Computed values

SnPb3S8 in P422, #89 by r²SCAN → ΔE_f -0.4 eV atom⁻¹
LuZr4 in I4/m, #87 by rev-vdW-DF2 → near-Fermi-level density of states (DOS, window half-width ≈ 0.2 eV) 1.542 states/eV per atom
PtAuAg2 in P-6m2, #187 by SOGGA (remark: doubtful) → Drude plasma frequency for light polarized along c 6.131 eV
Cu3PtNi2 in P3m1, #156 by LAK → net magnetic moment μ 0.2 μB/atom